Simulation summary

DFT-r2SCAN predicts that the (100) surface of HfZr2Ga2 (P4/mbm) (10.8 Å film) has a mean nearest-neighbour (NN) spacing of 2.711 angstrom, a film thickness measured between the outermost atomic centers of 9.550 angstrom and a shortest interatomic distance of 2.558 angstrom.